{"compound": "P21/m Ta2Se3(10-1) on Fd-3m Mg2GeO4(110)", "method": "r2SCAN+rVV10", "closest atomic contact across the interface [Å]": 2.16, "interface dipole barrier [eV]": 0.80}
{"compound": "R-3 BaSnF6(01-12) on Fm-3m HfO2(110)", "method": "r2SCAN+rVV10", "separation work [J/m²]": 1.66, "closest atomic contact across the interface [Å]": 1.95, "interface dipole barrier [eV]": 0.83}